First-principles data

tetragonal SrYAu [P4/nmm, #129]
functional: r2SCAN meta-GGA
ρ × λ (worst axis): 43.2 ×10⁻¹⁶ Ω m²
spin polarization of the current: -11 %

tetragonal IrPt2Zn5 [I4/mmm, #139]
functional: r2SCAN meta-GGA
ρ × λ (worst axis): 21.2 ×10⁻¹⁶ Ω m²

orthorhombic La2IrB10 [Pbam, #55]
functional: r2SCAN meta-GGA
ρ × λ (worst axis): 33.6 ×10⁻¹⁶ Ω m²

orthorhombic LaRu2Al3 [Cmcm, #63]
functional: r2SCAN meta-GGA
ρ × λ (worst axis): 19.0 ×10⁻¹⁶ Ω m²

orthorhombic Sc2TiIn [Cmcm, #63]
functional: r2SCAN meta-GGA
ρ × λ (worst axis): 59.9 ×10⁻¹⁶ Ω m²

tetragonal Pd5Zn2Al [I4/mmm, #139]
functional: r2SCAN meta-GGA
ρ × λ (worst axis): 15.6 ×10⁻¹⁶ Ω m²

tetragonal Fe2Ni5Al [I4/mmm, #139]
functional: r2SCAN meta-GGA
ρ × λ (worst axis): 13.2 ×10⁻¹⁶ Ω m²
spin polarization of the current: 49 %

orthorhombic CeMn2B6 [Immm, #71]
functional: r2SCAN meta-GGA
ρ × λ (worst axis): 30.5 ×10⁻¹⁶ Ω m²

monoclinic Y2Fe2C3 [C2/m, #12]
functional: r2SCAN meta-GGA
ρ × λ (worst axis): 51.0 ×10⁻¹⁶ Ω m²

hexagonal BaPtBi [P-6m2, #187]
functional: r²SCAN+rVV10
ρ × λ (worst axis): 412 ×10⁻¹⁶ Ω m²
spin polarization of the current: -3 %

orthorhombic EuCu4Ga [Cmmm, #65]
functional: r2SCAN meta-GGA
ρ × λ (worst axis): 16.2 ×10⁻¹⁶ Ω m²

orthorhombic Sc7Hf [Immm, #71]
functional: r2SCAN meta-GGA
ρ × λ (worst axis): 63.7 ×10⁻¹⁶ Ω m²